Calculated properties

Calculations on YIrSn (210) in Pnma, no. 62 with the study of adsorption in HSE06 (starting from r²SCAN's structures) yield an adsorption energy E_ads of O at the HSE06 level of -1.03 eV, an adsorption energy E_ads of C at the HSE06 level of 3.20 eV and a difference in adsorption energies (C minus O) at the HSE06 level of 4.235 eV.
Calculations on Nb₂CuSi₂ (112) in Immm, no. 71 with the study of adsorption in HSE06 (starting from r²SCAN's structures) yield an adsorption energy E_ads of O at the HSE06 level of -1.385 eV.
With the study of adsorption in HSE06 (starting from r²SCAN+rVV10's structures), we obtain for Ag₃AsSe₃ (11-20) in R3c, no. 161 an adsorption energy E_ads of O at the HSE06 level of 2.09 eV, an adsorption energy E_ads of S at the HSE06 level of 0.71 eV and a difference in adsorption energies (O minus S) at the HSE06 level of 1.389 eV.
With the study of adsorption in HSE06 (starting from r²SCAN's structures), we obtain for Zr₆N₅ (131) in C2/m, no. 12 an adsorption energy E_ads of O at the HSE06 level of -2.477 eV.
Calculations on the (0001) surface of Nb4SiC3 in P63/mmc with the study of adsorption in HSE06 (starting from r²SCAN's structures) yield an adsorption energy E_ads of O at the HSE06 level of -1.813 eV.
With the study of adsorption in HSE06 (starting from r²SCAN+rVV10's structures), we obtain for In₂Te₂S (110) in Imm2, no. 44 an adsorption energy E_ads of O at the HSE06 level of 2.05 eV, an adsorption energy E_ads of S at the HSE06 level of 0.31 eV and a difference in adsorption energies (O minus S) at the HSE06 level of 1.74 eV.
Calculations on B1 VC (100) (slab: large) with the study of adsorption in HSE06 (starting from r²SCAN's structures) yield an adsorption energy E_ads of O at the HSE06 level of 0.715 eV.
With the study of adsorption in HSE06 (starting from r²SCAN+rVV10's structures), we obtain for Ga₂SiTe (110) in I-42d, no. 122 an adsorption energy E_ads of O at the HSE06 level of -0.04 eV, an adsorption energy E_ads of S at the HSE06 level of -0.45 eV and a difference in adsorption energies (O minus S) at the HSE06 level of 0.41 eV.
Calculations on chalcopyrite ZnSiP₂ (110) with the study of adsorption in HSE06 (starting from r²SCAN+rVV10's structures) yield an adsorption energy E_ads of O at the HSE06 level of 0.33 eV, an adsorption energy E_ads of S at the HSE06 level of 0.05 eV and a difference in adsorption energies (O minus S) at the HSE06 level of 0.28 eV.
Calculations on the (112) surface of LaAg2Al2 in P4/nmm with the study of adsorption in HSE06 (starting from r²SCAN's structures) yield an adsorption energy E_ads of O at the HSE06 level of -2.126 eV.
Calculations on Nb₃Pd (001) in Cmmm, no. 65 with the study of adsorption in HSE06 (starting from r²SCAN's structures) yield an adsorption energy E_ads of O at the HSE06 level of -2.028 eV.
Calculations on the (110) surface of Heusler Ni2ZrGa in Fm-3m with the study of adsorption in HSE06 (starting from r²SCAN's structures) yield an adsorption energy E_ads of O at the HSE06 level of -2.02 eV, an adsorption energy E_ads of N at the HSE06 level of -1.92 eV and a difference in adsorption energies (N minus O) at the HSE06 level of 0.102 eV.
With the study of adsorption in HSE06 (starting from r²SCAN's structures), we obtain for TiCrC₂ (10-10) in P6₃/mmc, no. 194 an adsorption energy E_ads of O at the HSE06 level of 0.205 eV.
Calculations on SnVO₄ (010) in Cmmm, no. 65 (slab: large) with the study of adsorption in HSE06 (starting from r²SCAN's structures) yield an adsorption energy E_ads of O at the HSE06 level of 3.71 eV.
Calculations on the (102) surface of AgMg2GaTe4 in I-42m with the study of adsorption in HSE06 (starting from r²SCAN+rVV10's structures) yield an adsorption energy E_ads of O at the HSE06 level of 0.98 eV, an adsorption energy E_ads of S at the HSE06 level of 0.22 eV and a difference in adsorption energies (O minus S) at the HSE06 level of 0.76 eV.
Calculations on the (103) surface of Ta2Mo in I4/mmm with the study of adsorption in HSE06 (starting from r²SCAN's structures) yield an adsorption energy E_ads of O at the HSE06 level of -2.422 eV.
With the study of adsorption in HSE06 (starting from r²SCAN's structures), we obtain for the (010) surface of HfNb3 in Immm an adsorption energy E_ads of O at the HSE06 level of -2.948 eV.
With the study of adsorption in HSE06 (starting from r²SCAN's structures), we obtain for Zn₃BeTe₄ (100) in P-43m, no. 215 an adsorption energy E_ads of O at the HSE06 level of 0.87 eV, an adsorption energy E_ads of S at the HSE06 level of 0.56 eV and a difference in adsorption energies (O minus S) at the HSE06 level of 0.32 eV.
With the study of adsorption in HSE06 (starting from r²SCAN+rVV10's structures), we obtain for CuIn₃Sb₂Te₂ (114) in P-4m2, no. 115 an adsorption energy E_ads of O at the HSE06 level of 1.31 eV, an adsorption energy E_ads of S at the HSE06 level of 0.15 eV and a difference in adsorption energies (O minus S) at the HSE06 level of 1.152 eV.
Calculations on the (110) surface of Sc3TiNi4 in P4/mmm with the study of adsorption in HSE06 (starting from r²SCAN's structures) yield an adsorption energy E_ads of O at the HSE06 level of -2.474 eV.
Calculations on the (112) surface of Nb2Si in I4/mcm with the study of adsorption in HSE06 (starting from r²SCAN's structures) yield an adsorption energy E_ads of O at the HSE06 level of -2.198 eV.
Calculations on CuPt-ordered Ga₀.₅Al₀.₅As (11-20) with the study of adsorption in HSE06 (starting from r²SCAN+rVV10's structures) yield an adsorption energy E_ads of O at the HSE06 level of 0.51 eV, an adsorption energy E_ads of S at the HSE06 level of -0.13 eV and a difference in adsorption energies (O minus S) at the HSE06 level of 0.64 eV.
Calculations on orthorhombic MgSiN₂ (010) in Pna2₁, no. 33 with the study of adsorption in HSE06 (starting from r²SCAN's structures) yield an adsorption energy E_ads of O at the HSE06 level of 1.65 eV, an adsorption energy E_ads of S at the HSE06 level of -0.33 eV and a difference in adsorption energies (O minus S) at the HSE06 level of 1.977 eV.
With the study of adsorption in HSE06 (starting from r²SCAN+rVV10's structures), we obtain for Pb₄SnTe₅ (10-110) in R-3m, no. 166 an adsorption energy E_ads of O at the HSE06 level of 2.06 eV.